V_O–N complex near the a-SiO2/a-InGaZnO4 interface, 6.4 Å deep in a-InGaZnO4, measured from interface 1 by hybrid DFT (HSE06) (remark: one site in one model; not checked against measurements) -> binding energy (positive if bound) relative to a free N atom (charge 0 before and after) 3.95 eV
an O vacancy with added N near the interface of amorphous Al2O3 on amorphous InGaZn4O7, 0.2 Å into the amorphous Al2O3 from interface 1 by HISS (remark: one site in one model; not checked against measurements) -> binding energy (positive if bound) relative to a free N atom (charge 0 before and after) 5.08 eV, binding energy (positive if bound) relative to a free N atom (Fermi level at the CBM of amorphous InGaZn4O7) 6.69 eV
V_O–N complex near the a-Al2O3/a-InGaZnO4 interface, 2.4 Å deep in a-InGaZnO4, measured from interface 1 by DFT (r2SCAN) (remark: one site in one model; a nearby site is lower; a lower state of another sort isn't counted; a lower structure may be missing; not checked against measurements) -> binding energy (positive if bound) relative to a free N atom (Fermi level at the CBM of amorphous InGaZnO4) 4.46 eV
V_O–N complex near the a-HfO2/a-InGa3Zn2O8 interface, 0.1 Å deep in a-HfO2, measured from interface 2 by hybrid DFT (HSE06) (remark: one site in one model; includes a wider rearrangement of the stack; not checked against measurements) -> binding energy (positive if bound) relative to a free N atom (charge +1 before and after) 4.24 eV
V_O–N complex near the a-Al2O3/a-In3GaZn2O8 interface, 6.7 Å deep in a-In3GaZn2O8, measured from interface 2 by DFT (r2SCAN) (remark: one site in one model; not checked against measurements) -> binding energy (positive if bound) relative to a free N atom (charge 0 before and after) 3.03 eV
V_O–N complex near the a-Al2O3/a-InGa3Zn2O8 interface, 2.6 Å deep in a-InGa3Zn2O8, measured from interface 1 by DFT (r2SCAN) (remark: one site in one model; not checked against measurements) -> binding energy (positive if bound) relative to a free N atom (charge +1 before and after) 4.51 eV, binding energy (positive if bound) relative to a free N atom (charge 0 before and after) 3.99 eV
an O vacancy with added N near the interface of amorphous HfO2 on amorphous InGaZn4O7, 1.0 Å into the amorphous HfO2 from interface 1 by hybrid DFT (HSE06) (remark: one site in one model; not checked against measurements) -> binding energy (positive if bound) relative to a free N atom (charge 0 before and after) 5.10 eV
V_O–N complex near the Si(001)/HfO2 interface, 0.3 Å into the amorphous HfO2 from interface 1, the upper (001) face of Si against HfO2 by DFT (r2SCAN) (remark: one site in one model; includes a wider rearrangement of the stack; not checked against measurements) -> binding energy (positive if bound) relative to a free N atom (charge +1 before and after) 7.81 eV